First-principles data

When the reaction 3 IrH(PF3)4(g) + 5 SiH4(g) → Ir3Si5(s) + 12 PF3(g) + 23/2 H2(g) is calculated with rev-vdW-DF2 (remark: this method missed its lab check, putting depositions too far uphill), the electronic reaction energy is 0.19 eV, the reaction free energy with each gas at 1 bar (200 °C) is -10.96 eV, the reaction free energy with each gas at 1 bar (300 °C) is -13.04 eV and the reaction free energy with each gas at 1 bar (400 °C) is -15.11 eV.
We ran optB88-vdW//rev-vdW-DF2 on the reaction W(CO)6(g) + 4 SiH3Cl(g) → WSi2(s) + 2 SiCl2(g) + 6 CO(g) + 6 H2(g) (remark: this method missed its lab check, putting depositions too far uphill) and found that its electronic reaction energy is 6.68 eV, its reaction free energy with each gas at 1 bar (200 °C) is 0.51 eV, its reaction free energy with each gas at 1 bar (300 °C) is -0.64 eV and its reaction free energy with each gas at 1 bar (400 °C) is -1.80 eV.
We ran RPBE//rev-vdW-DF2 on the reaction Ti(N(CH3)2)4(g) + 1/2 [AlI3]2(g) + 3/2 H2(g) → TiAl(s) + 2 HN(CH3)2(g) + 2 CH3NCH2(g) + 3 HI(g) (remark: this method missed its lab check, putting depositions too far uphill) and found that its electronic reaction energy is 5.49 eV, its reaction free energy with each gas at 1 bar (200 °C) is 2.39 eV, its reaction free energy with each gas at 1 bar (300 °C) is 1.80 eV and its reaction free energy with each gas at 1 bar (400 °C) is 1.22 eV.
When the reaction RuOF4(g) + 3 HCOOH(g) → Ru(s) + 3 CO2(g) + H2O(g) + 4 HF(g) is calculated with RPBE//rev-vdW-DF2 (remark: this method missed its lab check, putting depositions too far uphill), the electronic reaction energy is -4.94 eV, the reaction free energy with each gas at 1 bar (200 °C) is -7.50 eV, the reaction free energy with each gas at 1 bar (300 °C) is -8.00 eV and the reaction free energy with each gas at 1 bar (400 °C) is -8.51 eV.
When the reaction 2 [Al(CH3)2Cl]2(g) + NiCl2(g) → NiAl(s) + 3 Al(CH3)Cl2(g) + 5 CH3(g) is calculated with rev-vdW-DF2 (remark: this method missed its lab check, putting depositions too far uphill), the electronic reaction energy is 6.94 eV, the reaction free energy with each gas at 1 bar (200 °C) is 2.87 eV, the reaction free energy with each gas at 1 bar (300 °C) is 2.14 eV and the reaction free energy with each gas at 1 bar (400 °C) is 1.42 eV.
When the reaction Co(acac)3(g) + Si2H6(g) → CoSi2(s) + 2 CH3CCH(g) + 3 CH2CO(g) + 3 CO(g) + 13/2 H2(g) (acac: acetylacetonate) is calculated with rev-vdW-DF2 (remark: this method missed its lab check, putting depositions too far uphill), the electronic reaction energy is 11.64 eV, the reaction free energy with each gas at 1 bar (200 °C) is 1.26 eV, the reaction free energy with each gas at 1 bar (300 °C) is -0.58 eV and the reaction free energy with each gas at 1 bar (400 °C) is -2.41 eV.
When the reaction Nb(CH3)3Cl2(g) + 7 SiH4(g) → NbSi2(s) + 3 SiH3CH3(g) + 2 SiH3Cl(g) + 13/2 H2(g) is calculated with RPBE//rev-vdW-DF2 (remark: this method missed its lab check, putting depositions too far uphill), the electronic reaction energy is -3.44 eV, the reaction free energy with each gas at 1 bar (200 °C) is -5.22 eV, the reaction free energy with each gas at 1 bar (300 °C) is -5.57 eV and the reaction free energy with each gas at 1 bar (400 °C) is -5.93 eV.
When the reaction 4 Zn(C2H5)2(g) + 2 MoOCl3(g) → Mo(s) + MoO2Cl2(g) + 4 Zn(C2H5)Cl(g) + 4 C2H4(g) + 2 H2(g) is calculated with RPBE//rev-vdW-DF2 (remark: this method missed its lab check, putting depositions too far uphill), the electronic reaction energy is -0.26 eV, the reaction free energy with each gas at 1 bar (200 °C) is -3.74 eV, the reaction free energy with each gas at 1 bar (300 °C) is -4.35 eV and the reaction free energy with each gas at 1 bar (400 °C) is -4.95 eV.
We ran r2SCAN+rVV10//rev-vdW-DF2 on the reaction TaCl5(g) + 9/2 SiH3N(CH3)2(g) → TaSi2(s) + 9/2 CH3NCH2(g) + 5/2 SiCl2(g) + 9 H2(g) (remark: this method missed its lab check, putting depositions too far uphill) and found that its electronic reaction energy is 9.93 eV, its reaction free energy with each gas at 1 bar (200 °C) is 2.34 eV, its reaction free energy with each gas at 1 bar (300 °C) is 1.01 eV and its reaction free energy with each gas at 1 bar (400 °C) is -0.34 eV.
We ran r2SCAN+rVV10//rev-vdW-DF2 on the reaction Cu(acac)2(g) + 4 AlH3(N(CH3)3)(g) → CuAl2(s) + 2 AlH2(acac)(g) + 4 N(CH3)3(g) + 4 H2(g) (acac: acetylacetonate) (remark: this method missed its lab check, putting depositions too far uphill) and found that its electronic reaction energy is -3.57 eV, its reaction free energy with each gas at 1 bar (200 °C) is -6.81 eV, its reaction free energy with each gas at 1 bar (300 °C) is -7.43 eV and its reaction free energy with each gas at 1 bar (400 °C) is -8.05 eV.
We ran rev-vdW-DF2 on the reaction 1/2 [RhCl(CO)2]2(g) + 1/4 [AlH(CH3)2]2(g) → Rh(s) + 1/2 Al(CH3)Cl2(g) + 2 CO(g) + 1/2 CH4(g) (remark: this method missed its lab check, putting depositions too far uphill) and found that its electronic reaction energy is 0.32 eV, its reaction free energy with each gas at 1 bar (200 °C) is -1.26 eV, its reaction free energy with each gas at 1 bar (300 °C) is -1.57 eV and its reaction free energy with each gas at 1 bar (400 °C) is -1.87 eV.
We ran rev-vdW-DF2 on the reaction Mo((CH3)3CN)2(N(CH3)2)2(g) + 6 SiH2Cl2(g) → MoSi2(s) + 2 CH3C(CH2)CH3(g) + 4 SiHCl3(g) + 2 CH3NCH2(g) + 6 H2(g) + N2(g) (remark: this method missed its lab check, putting depositions too far uphill) and found that its electronic reaction energy is 2.02 eV, its reaction free energy with each gas at 1 bar (200 °C) is -3.76 eV, its reaction free energy with each gas at 1 bar (300 °C) is -4.77 eV and its reaction free energy with each gas at 1 bar (400 °C) is -5.80 eV.
We ran optB88-vdW//rev-vdW-DF2 on the reaction 3 [AlH(CH3)2]2(g) + 1/2 [ScI3]2(g) → Al3Sc(s) + 3 AlI(g) + 3 H2(g) + 12 CH3(g) (remark: this method missed its lab check, putting depositions too far uphill) and found that its electronic reaction energy is 28.17 eV, its reaction free energy with each gas at 1 bar (200 °C) is 17.37 eV, its reaction free energy with each gas at 1 bar (300 °C) is 15.41 eV and its reaction free energy with each gas at 1 bar (400 °C) is 13.47 eV.
When the reaction 3/2 MoSi2(s) + Mo(N(CH3)2)4(g) → Si3N4(s) + 5/2 MoC(s) + H2(g) + 11/2 CH4(g) is calculated with rev-vdW-DF2 (remark: this method missed its lab check, putting depositions too far uphill), the electronic reaction energy is -10.64 eV, the reaction free energy with each gas at 1 bar (200 °C) is -14.17 eV, the reaction free energy with each gas at 1 bar (300 °C) is -14.76 eV and the reaction free energy with each gas at 1 bar (400 °C) is -15.35 eV.
When the reaction 1/2 [RhCl3]2(g) + Si2H6(g) → RhSi(s) + SiHCl3(g) + 5/2 H2(g) is calculated with RPBE//rev-vdW-DF2 (remark: this method missed its lab check, putting depositions too far uphill), the electronic reaction energy is -5.44 eV, the reaction free energy with each gas at 1 bar (200 °C) is -6.37 eV, the reaction free energy with each gas at 1 bar (300 °C) is -6.55 eV and the reaction free energy with each gas at 1 bar (400 °C) is -6.72 eV.
When the reaction IrH(PF3)4(g) + 5/2 [AlI3]2(g) + 13 H2(g) → IrAl(s) + 4 AlF3(g) + 4 PH3(g) + 15 HI(g) is calculated with r2SCAN+rVV10//rev-vdW-DF2 (remark: this method missed its lab check, putting depositions too far uphill), the electronic reaction energy is 8.45 eV, the reaction free energy with each gas at 1 bar (200 °C) is 2.12 eV, the reaction free energy with each gas at 1 bar (300 °C) is 0.92 eV and the reaction free energy with each gas at 1 bar (400 °C) is -0.23 eV.
We ran r2SCAN+rVV10//rev-vdW-DF2 on the reaction 31 Ni(tmeda)Cl2(g) + 12 SiCl4(g) + 55 H2(g) → Ni31Si12(s) + 31 tmeda(g) + 110 HCl(g) (tmeda: tetramethylethylenediamine) (remark: this method missed its lab check, putting depositions too far uphill) and found that its electronic reaction energy is 61.20 eV, its reaction free energy with each gas at 1 bar (200 °C) is 20.57 eV, its reaction free energy with each gas at 1 bar (300 °C) is 12.73 eV and its reaction free energy with each gas at 1 bar (400 °C) is 4.96 eV.
We ran optB88-vdW//rev-vdW-DF2 on the reaction 3 Rh(CH2CHCH2)3(g) + 4 SiH3N(CH3)2(g) → Rh3Si4(s) + 9 CH3CHCH2(g) + 4 CH3NCH2(g) + 7/2 H2(g) (remark: this method missed its lab check, putting depositions too far uphill) and found that its electronic reaction energy is -5.02 eV, its reaction free energy with each gas at 1 bar (200 °C) is -12.39 eV, its reaction free energy with each gas at 1 bar (300 °C) is -13.86 eV and its reaction free energy with each gas at 1 bar (400 °C) is -15.32 eV.
We ran r2SCAN+rVV10//rev-vdW-DF2 on the reaction 2 RuCp2(g) + 3 SiH4(g) → Ru2Si3(s) + 10 C2H2(g) + 6 H2(g) (remark: this method missed its lab check, putting depositions too far uphill) and found that its electronic reaction energy is 18.69 eV, its reaction free energy with each gas at 1 bar (200 °C) is 9.52 eV, its reaction free energy with each gas at 1 bar (300 °C) is 7.82 eV and its reaction free energy with each gas at 1 bar (400 °C) is 6.09 eV.
We ran RPBE//rev-vdW-DF2 on the reaction 5 PtSi(s) + Pt(acac)2(g) → 3 Pt2Si(s) + 2 SiO2(s) + 13/2 C(s) + 7/2 CH4(g) (acac: acetylacetonate) (remark: this method missed its lab check, putting depositions too far uphill) and found that its electronic reaction energy is -11.57 eV, its reaction free energy with each gas at 1 bar (200 °C) is -12.60 eV, its reaction free energy with each gas at 1 bar (300 °C) is -12.78 eV and its reaction free energy with each gas at 1 bar (400 °C) is -12.94 eV.
When the reaction 3 NiCp(NO)(g) + SiCl4(g) + 7/2 H2(g) → Ni3Si(s) + 3 CpH(g) + 3 NO(g) + 4 HCl(g) is calculated with rev-vdW-DF2 (remark: this method missed its lab check, putting depositions too far uphill), the electronic reaction energy is 4.21 eV, the reaction free energy with each gas at 1 bar (200 °C) is 2.07 eV, the reaction free energy with each gas at 1 bar (300 °C) is 1.62 eV and the reaction free energy with each gas at 1 bar (400 °C) is 1.17 eV.
We ran RPBE//rev-vdW-DF2 on the deposition of TiSi2(s) from TiF4(g) and 8 SiH3Cl(g), releasing 4 SiCl2(g), 2 SiF2(g) and 12 H2(g) (remark: this method missed its lab check, putting depositions too far uphill) and found that its electronic reaction energy is 7.48 eV, its reaction free energy with each gas at 1 bar (200 °C) is 1.62 eV, its reaction free energy with each gas at 1 bar (300 °C) is 0.54 eV and its reaction free energy with each gas at 1 bar (400 °C) is -0.55 eV.
We ran rev-vdW-DF2 on the reaction 33/5 Al3Sc(s) + ScCp3(g) → 99/20 Al4C3(s) + 1/20 Sc2C3(s) + 15/2 ScH2(s) (remark: this method missed its lab check, putting depositions too far uphill) and found that its electronic reaction energy is -9.76 eV, its reaction free energy with each gas at 1 bar (200 °C) is -9.31 eV, its reaction free energy with each gas at 1 bar (300 °C) is -8.86 eV and its reaction free energy with each gas at 1 bar (400 °C) is -8.41 eV.
We ran optB88-vdW//rev-vdW-DF2 on the reaction 6 Al(CH3CH(CH2)CH3)3(g) + Ru(dmbd)(CO)3(g) → RuAl6(s) + dmbd(g) + 9 CH3CH(CH3)CH3(g) + 9 CH3C(CH2)CH3(g) + 3 CO(g) (dmbd: 2,3-dimethylbutadiene) (remark: this method missed its lab check, putting depositions too far uphill) and found that its electronic reaction energy is 1.49 eV, its reaction free energy with each gas at 1 bar (200 °C) is -9.86 eV, its reaction free energy with each gas at 1 bar (300 °C) is -12.08 eV and its reaction free energy with each gas at 1 bar (400 °C) is -14.26 eV.